Computed values

Sc$_{3}$InO(110) in Pm$\bar{3}$m, ScInO termination above 2 Sc and, on the other side, 2 Sc termination above ScInO; r2SCAN; average surface energy: 1.53 J m-2; mean direction-averaged surface stress (tensile positive): 1.5 N/m
BaGa(BO$_{3}$)F$_{2}$(0001) in P6$_{3}$/m, F termination above Ba and, on the other side, GaBO$_{3}$ termination above F; r2SCAN; average surface energy: 0.62 J m-2; occupied surface-state energy referenced to the valence band top: 0.39 eV; mean direction-averaged surface stress (tensile positive): 1.0 N/m
Zr4Co2In4Sn in P2/m, (100) surface, ending in Sn over In and, on the other side, ending in In over Zr; r2SCAN; average surface energy: 1.18 J m-2; mean direction-averaged surface stress (tensile positive): 1.8 N/m
La$_{3}$ZnO(101) in Imma, La termination above La$_{2}$O$_{2}$ and, on the other side, La$_{2}$Zn$_{2}$ termination above La; r2SCAN+rVV10; average surface energy: 1.04 J m-2; mean direction-averaged surface stress (tensile positive): 1.1 N/m
CdZnS2 in Cm, (30-1) surface, ending in Cd2Zn2S3 over S and, on the other side, ending in S over Cd2Zn2S3; r2SCAN; average surface energy: 0.51 J m-2; mean direction-averaged surface stress (tensile positive): 0.2 N/m
Y$_{3}$IrCu$_{2}$Al$_{3}$(0001) in P$\bar{6}$2m, Y$_{3}$Ir termination above Cu$_{2}$Al$_{3}$ and, on the other side, Cu$_{2}$Al$_{3}$ termination above Y$_{3}$Ir; r2SCAN; average surface energy: 1.65 J m-2; mean direction-averaged surface stress (tensile positive): 0.1 N/m
MnFeB2 in Amm2, (111) surface, ending in B over Mn and, on the other side, ending in B over Fe; r2SCAN; average surface energy: 2.30 J m-2; mean direction-averaged surface stress (tensile positive): 4.6 N/m
Zr$_{2}$PbC MAX phase(0001), Zr termination above C and, on the other side, Pb termination above Zr; r2SCAN; average surface energy: 1.55 J m-2; mean direction-averaged surface stress (tensile positive): 2.3 N/m